formula  symmetry  case  theory  cell volume per atom [Å³/atom]
Zn4SnSiO8  I-4  -  r²SCAN  12.3
SnZrPb₂O₆  P4mm, No. 99  -  GGA-PBEsol  14.1
Ba2HfSi2O8  P4bm  -  GGA-PBE  15.7
Hf₂S  P6₃/mmc, No. 194  +0.5% (112̄0) biaxial strain  GGA-PBE  19.7
TbY3Co4Si4  P4mm  -  GGA-PBE  17.5
Sr2HfRuO6  I4/m  +1.6% uniaxial strain along [100]  RPBE  13.6
SnSi3  P-4m2  -  PET-OMat-S (machine-learned potential)  23.8
Al₃PAsSb  Imm2, No. 44  -  r²SCAN  24.1